## C$_{4}$H$_{4}$O$_{2}$ [No. 2], external pressure of 1 GPa
DFT-LDA results
calculated band gap: 3.66 eV